Computed values

ZrTe (R-3m) by r²SCAN (remark: the magnetic order is undecided) -> largest atomic moment 0.34 μB, magnetisation 0.06 T, size of the spin polarisation at Fermi level 49 %, lead of parallel spins over the best other order -0.2 meV per magnetic atom